Computed values

PbBiO2F (P21/m), (100) surface, 12.3 Å film
functional: PBEsol
surface energy: 0.3 J/m2

Ba2 Bi1 O6 Yb1 (R-3), neutral O-site vacancy, 30-atom cell, μ_i = μ_i(pure element)
functional: PBEsol
formation energy: 2.2 eV

HfZrMo (I4mm), (100) surface, 5.0 Å film
functional: HSE06
density of states within about 0.2 eV of the Fermi level: 0.965 states/eV per atom

Pd2 S2 Y7, (010)-oriented film, ~15 Å thick, indexed on the ordered crystal's axes, outermost Y replaced by Bi
functional: HSE06
work function: 4.5 eV

ZrRhAs (P-62m), (10-10) surface, 22.9 Å film
functional: HSE06
remark: doubtful: it includes the strain energy of another functional's geometry
surface energy: 2.1 J/m2

Ni8 Pt1 V2 (C2/m), (001) facet, 10.8 Å thick film
functional: WC
density of states within about 0.2 eV of the Fermi level: 1.158 states/eV per atom

Ag3 Au3 Hf4 Pd2 (I4mm)
functional: r2SCAN
density: 14.27 g/cm³
mean distance to the nearest neighbour: 2.831 Å
lattice constant a: 4.958 Å
lattice constant c: 17.43 Å
mean distance from Au to its 10 nearest neighbours: 2.896 Å
mean distance from Ag to its 10 nearest neighbours: 2.883 Å

Au1 Ga4 Pd3 Sr2 (P-4m2), Zn at the Ga position (site 1 of 3), 1 of 16 replaced
functional: r2SCAN
lattice constant a: 4.489 Å
lattice constant c: 10.09 Å
mean distance from the doped site to its 4 nearest neighbours: 2.590 Å
change in volume per atom: -0.021 %